{"compound": "the reaction CNH2* → CNH* + H* on N/Ti-terminated TiN(100)", "method": "harmonic transition-state theory on rev-vdW-DF2", "remark": "this method missed its lab check on barriers", "log10 k_fwd (s⁻¹) at 200 °C": 5.4, "log10 k_fwd (s⁻¹) at 300 °C": 6.7, "log10 k_fwd (s⁻¹) at 400 °C": 7.7, "base-10 logarithm of the per-site reverse rate constant in s⁻¹ at 300 °C and unit coverages": 7.5}
{"compound": "bare Mo(110)", "system": "bis(ethylcyclopentadienyl)ruthenium adsorbed on a full inhibitor layer of butanethiol (bound by BuSH → C4H9S* + ½ H2; 5.9 per nm²), less one molecule per cell,, 1.54 nm² cell, gas at 10 Pa", "method": "transition-state theory on r2SCAN+rVV10", "remark": "not checked against measurements; with estimated vibrations", "log10 of the equilibrium fractional coverage by the intact molecule at 250 °C, ignoring reactions": -8.6}
{"compound": "rock salt Al0.67Sc0.33N with Hf on 12.5% of the cation sites and compensating vacancies on 4.17% of the cation sites", "system": "stress-free, one quasi-random Al24Sc16Hf6N48 cell", "method": "HSE06 on r2SCAN+rVV10 geometries", "remark": "not checked against measurements", "valence-band-edge shift from the wurtzite phase, referenced to the anions [eV]": 0.48, "conduction band minimum relative to that of the wurtzite phase, anion-aligned [eV]": -1.53}
{"compound": "amorphous InGaZnO4 of low density (5.53 g/cm³)", "system": "O atom (bonded to 3 In and 1 Zn; to 2 In and 1 Zn without the defect; 3.90 Å from the defect) at an O vacancy holding one H (charge -1; as H on metal; the missing O was bonded to 1 In, 1 Ga and 1 Zn; nearest metals Zn at 1.8 Å, In at 2.4 Å, Ga at 2.8 Å, In at 2.9 Å and Zn at 3.0 Å)", "method": "HSE06 on r2SCAN geometries", "remark": "such values missed their lab check; a learned potential made the glass; metals trap two of the electrons, and in HSE06 such forms are almost never as stable as charge +1; includes a lasting rearrangement of the glass", "¹⁷O C_Q [MHz]": -3.66}